First-principles data

bare Rh(111) surface, band of the skeletal bend at CH bonded to two C and Ru (mixed with the skeletal bend at Ru bonded to five C and three Rh; bend of CH bonded to two C and Ru; the higher in wavenumber of 2 such; 2 modes per cell) at the reacting site after the step RuCp2 → Ru(C5H5)* + C5H5*, A$_{cell}$ = 1.0 nm² / r²SCAN+rVV10 (remark: not checked against measurements; the product may have lower forms) / infrared intensity (per cell, field normal to the surface) 0.4 km/mol